Calculated properties

Within DFT (r2SCAN), the (0001) surface of Ca3P2 [P-3m1] is found to have an ionization energy of 3.02 eV.